Calculated properties

Ni₂Rh₃Hg₂Zn₃Al [I4mm, #107] | r²SCAN | volume: 14.2 Å³ per atom